With SevenNet-l3i5 (machine-learned potential), we obtain for a neutral H<sub>i</sub> center in Hf<sub>3</sub>Co<sub>2</sub>Ni<sub>2</sub>Si<sub>5</sub> (Pmm2, no. 25) (supercell size: 24 atoms, reference: pure elements) a formation energy of 0.2 eV.
Calculations on a neutral N vacancy (next to 2 Sc and 4 Y) in YScN2 (Pmmm) (24-atom cell, from the pure elements) with MACE-MPA-0+D3(BJ) (machine-learned potential) yield a formation energy of 3.5 eV.
With PBEsol, we obtain for a neutral Sb<sub>Sr</sub> center in SrSbO<sub>2</sub>Cl (Cmcm, no. 63) (supercell size: 30 atoms, reference: pure elements) a formation energy of 6.1 eV.
Calculations on a neutral V<sub>Cl</sub> center (site 2 of 3) in TlZnCl<sub>3</sub> (Cc, no. 9) (supercell size: 30 atoms, reference: pure elements) with r2SCAN yield a formation energy of 3.6 eV.
Calculations on a neutral V<sub>Au</sub> center (site 1 of 2) in Ba<sub>6</sub>IrPtAu<sub>2</sub> (R3, no. 146) (supercell size: 30 atoms, reference: pure elements) with r2SCAN yield a formation energy of 1.2 eV.
With HSE06, we obtain for a neutral V<sub>Sc</sub> center in MgScNi<sub>4</sub> (F-43m, no. 216) (supercell size: 24 atoms, reference: pure elements) (remark: doubtful: it includes the strain energy of another functional's geometry) a formation energy of 3.8 eV.
With PBEsol, we obtain for a neutral V<sub>As</sub> center (site 1 of 3) in In<sub>5</sub>GaAs<sub>3</sub>Sb<sub>3</sub> (Cm, no. 8) (supercell size: 36 atoms, reference: pure elements) (remark: doubtful) a formation energy of 1.9 eV.
Calculations on a neutral Vac<sub>V</sub> center (14-fold site) in Ti<sub>4</sub>V<sub>9</sub> (R-3m, no. 166) (52-atom supercell, Ti-rich conditions) with GAM (remark: doubtful: it includes the strain energy of another functional's geometry) yield a formation energy of 2.6 eV.
Calculations on a neutral Pd vacancy in BaPdSb2 (P21/m) (32-atom cell, from the pure elements) with HSE06 (remark: doubtful: it includes the strain energy of another functional's geometry) yield a formation energy of 1.7 eV.
Calculations on a neutral Pt<sub>Se</sub> center (site 3 of 4) in Pt<sub>5</sub>S<sub>5</sub>Se<sub>4</sub>Te (P3m1, no. 156) (supercell size: 45 atoms, reference: pure elements) with SevenNet-0 (machine-learned potential) (remark: doubtful: it includes the strain energy of another functional's geometry) yield a formation energy of 1.0 eV.
With PET-OMat-S (machine-learned potential), we obtain for a neutral C<sub>i</sub> center in La<sub>2</sub>Rh<sub>3</sub>PtP<sub>4</sub> (C222, no. 21) (supercell size: 30 atoms, reference: pure elements) a formation energy of 2.2 eV.
With LDA, we obtain for a neutral La vacancy (site 2 of 2) in La5GaTe8 (I-4) (28-atom cell, from the pure elements) (remark: doubtful: it includes the strain energy of another functional's geometry) a formation energy of 5.4 eV.